First-principles data

Within DFT (r2SCAN), SrHfCuAs2 (I-4m2) (remark: without LO-TO splitting) is found to have a highest Γ-point phonon frequency of 227 cm^-1.

GaAl3B2P6 (P3m1) (on the lattice of GaAl3B2As6) was studied in DFT (r2SCAN), where its computed band gap Eg equals 0.93 eV.

Ge5C (P21) (+4.5% uniaxial strain along [010], other dimensions held) was studied in AM05, where its density of states within about 0.4 eV of the Fermi energy equals 0.261 states/eV per atom.

Within DFT (r2SCAN), Pd2CoRhAs2 (P-4m2) is found to have an average volume per atom of 14.6 A^3/atom.